Calculated properties

crystal & symmetry & theory & result \\
\hline
CsUO2(NO3)3 & R-3c & r2SCAN meta-GGA & field gradient Vzz (Cs) -7.22 ×10²¹ V/m²; field gradient's asymmetry (Cs) 0.00; quadrupole coupling size (Cs) 0.599 MHz; highest NQR line (Cs) 0.128 MHz; field gradient Vzz (U) 106 ×10²¹ V/m²; field gradient's asymmetry (U) 0.00 \\
LiCeZnAs2 & P3m1 & r2SCAN meta-GGA & quadrupole coupling size (Zn) 5.94 MHz; highest NQR line (Zn) 1.78 MHz \\